ScInGa2O6 (R3), ε_biax = +2% in the (0001) plane | PBE | lattice parameter along the a axis 5.385 angstrom | c 13.79 angstrom | ρ_calc 5.684 g/cm^3 | average nearest-neighbor distance ⟨dNN⟩ 2.009 angstrom | min. Ga–1NN distance 1.975 angstrom | longest center-to-vertex distance in the Ga coordination polyhedron 2.180 angstrom
HfZr3O8 (P-4m2), -3% uniaxial strain along [001] | PBE | ⟨ε⊥⟩ 0.315 %
MoReSe4, two-dimensional (2D) nanosheet | PBEsol | near-Fermi-level density of states (DOS, window half-width ≈ 0.2 eV) 0.465 states/eV per atom
In2O3 (R3m) | PBE | formation energy from the elements -1.47 eV per atom; vs measured: In2O3 (Ia-3): formation enthalpy -927.4 kJ/mol (298 K)